Simulation summary

bare Si0.5Ge0.5(100), with buckled dimers (p(2×2)), recoil ejection of Ge from the surface, kick along the outward normal to the Ge atom, which has 2 Ge-Ge and 1 Ge-Si bonds to the surface and is outermost, 1.22 nm² cell at 0 K, one trajectory after a recoil of 7.518 eV by r2SCAN molecular dynamics → normal translational energy E_n of Ge at time 13.26 fs 6.69 eV, normal translational energy E_n of Ge at time 24.39 fs 5.35 eV, normal translational energy E_n of Ge at time 39.78 fs 3.73 eV, normal translational energy E_n of Ge at time 58.18 fs 2.58 eV, normal translational energy E_n of Ge at time 75.94 fs 1.93 eV, normal translational energy E_n of Ge at time 99.55 fs 1.35 eV